First-principles data

1. indium phosphide (InP) (P42/mnm), (100) face, 17.9 Å film: r2SCAN specific surface energy 0.47 J/m² [expt.: InP (F-43m): surface energy = 0.86 J/m² (single crystal, (110) face, indentation bend fracture)]
2. MgCdSSe (110) surface (Pmn21), 10.8 Å film: r2SCAN specific surface energy 0.44 J/m²
3. Ti2GaN (11-20) surface (R3m), 7.4 Å film: LDA (remark: doubtful: it includes the strain energy of another functional's geometry) specific surface energy 2.53 J/m²
4. Ru4GeSi3 (110) surface (P4/mmm), 6.2 Å film: PET-OMat-S (machine-learned potential) specific surface energy 1.48 J/m²
5. CaCuAs (11-20) surface (P-6m2), 10.2 Å film: HSE06 (remark: doubtful: it includes the strain energy of another functional's geometry) specific surface energy 1.00 J/m²
6. HfPdAgIn (110) surface (F-43m), 7.0 Å film: PET-OMAD-S (machine-learned potential) specific surface energy 1.32 J/m²
7. Cd4ZnSeTe4 (010) surface (Cm), 8.9 Å film: Stillinger-Weber (force field) specific surface energy 0.63 J/m²
8. Zn2Ge3O8 (100) surface (C2/m), 4.8 Å film: rigid-ion Morse (force field) specific surface energy 0.87 J/m²